{"formula": "adsorbed N₂H₄ on Mo(321) with preadsorbed I at 5.4 atoms/nm²", "case": "cell cross-section 1.11 nm^2", "xc": "optB88-vdW//rev-vdW-DF2", "remark": "the same calculation in rev-vdW-DF2 missed its lab check on clean surfaces", "adsorption energy E_ads (negative = bound) [eV]": -1.30, "ΔΔE_ads vs. clean surface (positive = weaker binding) [eV]": 0.55}